First-principles data

DFT (r2SCAN) gives Ca3Ce2PuN6 (C2/m) a mean Bader basin volume (Ca) of 12.6 Å³, a mean Bader basin volume (Ce) of 16.6 Å³, a mean Bader basin volume (Pu) of 16.9 Å³ and a mean Bader basin volume (N) of 16.3 Å³. r2SCAN+rVV10 predicts that Cs2MnTiSe4 (Fddd) has an energy above hull of 5 meV/atom, a cohesive energy of 3.97 eV/atom and a density of 4.20 g/cm³. DFT (r2SCAN) gives MgNiSn3 (C2/m) a states at the Fermi level of 0.37 per eV per atom. r2SCAN+rVV10 gives MoAt3 (P63/mcm) a distance to the next valence band of its spin of 0.00 eV. DFT (r2SCAN) predicts that Hf6Fe5Ni (Immm) has a calculated band gap with spin-orbit coupling of 0.00 eV. DFT (r2SCAN) predicts that Ba3Ga2SnGe (Imm2) has an electrons per atom (filled shells, Ba 5p) of 6.0, a band centre from the Fermi level (filled shells, Ba 5p) of -14.05 eV, an electrons per atom (filled shells, Ga 4s) of 1.2, a band centre from the Fermi level (filled shells, Ga 4s) of -6.47 eV, an electrons per atom (filled shells, Ga 4p) of 2.5 and a band centre from the Fermi level (filled shells, Ga 4p) of -2.56 eV. DFT (r2SCAN) predicts that Sc2Pt2In (Immm) has a nearest neighbours (Pt–Pt) of 2.59 Å, a nearest neighbours (Pt–In) of 2.72 Å and a nearest neighbours (Sc–Pt) of 2.75 Å. DFT (r2SCAN) predicts that CaRuRhGe2 (I-4m2) has a quadrupole coupling size (Ru) of 23.6 MHz, a highest NQR line (Ru) of 7.07 MHz, a field gradient Vzz (Rh) of 4.00 ×10²¹ V/m², a field gradient's asymmetry (Rh) of 0.00, a field gradient Vzz (Ge) of 6.66 ×10²¹ V/m² and a field gradient's asymmetry (Ge) of 0.66. DFT (r2SCAN) predicts that CsRhH4 (C2/c) has a nearest neighbours (Rh–H) of 1.56 Å and a nearest neighbours (Cs–H) of 2.86 Å. r2SCAN+rVV10 predicts that uzonite (tetraarsenic pentasulfide) has a mean electron mass of 0.66 m_e. DFT (r2SCAN) predicts that La6GaSi2 (Immm) has a shear modulus of 22.6 GPa, a Young's modulus of 57.5 GPa, a Poisson ratio of 0.27, a density of 5.84 g/cm³, a hydrostatic bulk modulus of 42.1 GPa and a universal anisotropy index of 0.12. r2SCAN + SOC gives TlZnPO4 (P21) a valence spin splitting of 3 meV and a conduction spin splitting of 21 meV. r2SCAN+rVV10 predicts that Ba2GeTe2Se2 (P21/m) has an elastic constant (C46) of -2.0 GPa. r2SCAN+rVV10 predicts that Ca2La3Bi3 (P63/mcm) has a net moment of 0.21 μB/atom. DFT (r2SCAN) predicts that Cs2Pb(SeO3)2 (R-3m) has a nearest neighbours (Se–O) of 1.70 Å, a nearest neighbours (Pb–O) of 2.57 Å and a nearest neighbours (Cs–O) of 3.24 Å. r2SCAN+rVV10 gives ZrPTe (P4/nmm) a volume of 22.8 Å³/atom. DFT (r2SCAN) predicts that Co2FeAl (P4/mmm) has a volume of 11.4 Å³/atom. DFT (r2SCAN) predicts that Zr8O2N (P-3m1) has a bulk modulus of 128 GPa. DFT (r2SCAN) predicts that HfRh4Ga3 (P4/mmm) has an interband ε2 (3 eV) of 18 and an interband ε2 (5 eV) of 11. r2SCAN+rVV10 predicts that CsAuNpSe3 (Cmcm) has an energy of formation of -1.31 eV/atom. DFT (r2SCAN) predicts that Sr2Pd (Pnma) has a unscreened plasma energy of free electrons of 2.18 eV, a least unscreened plasma energy over polarisations of 2.02 eV, a lowest plasmon of 6.33 eV, a plasmonic quality −ε1/ε2 at 633 nm of 0.72, a sunlight absorbed by an opaque piece of 43 % and a daylight through a 10 nm film of 48 %. DFT (r2SCAN) gives La2Ni3PdSi4 (P-4m2) a states at the Fermi level per eV per atom of its element (La 5d) of 0.73, a states at the Fermi level per eV per atom of its element (La 4f) of 0.080, a states at the Fermi level per eV per atom of its element (Ni 3d) of 0.56, a states at the Fermi level per eV per atom of its element (Pd 4d) of 0.39 and a states at the Fermi level per eV per atom of its element (Si 3p) of 0.43. DFT (r2SCAN) gives Ti6Co2Rh (Immm) a mean Bader basin volume (Ti) of 12.2 Å³, a mean Bader basin volume (Co) of 18.0 Å³ and a mean Bader basin volume (Rh) of 26.4 Å³. DFT (r2SCAN) predicts that La2O2(SO4) (lanthanum oxysulfate) (I-42m) has a hole mass (in the ab plane) of 1.9 m_e.